low-density amorphous InGaZnO4 (5.53 g/cm³), O atom (bonded to 1 In and 2 Ga; 3.90 Å from the defect) at interstitial H (charge -1; as H on metal; nearest metals Zn at 1.6 Å, Ga at 2.0 Å, Zn at 3.0 Å, Zn at 3.1 Å and In at 3.2 Å)
functional: LAK on r2SCAN geometries
remark: such values missed their lab check; a learned potential made the glass; usually not the lowest form at this charge
¹⁷O NMR quadrupolar coupling parameter C_Q: 4.31 MHz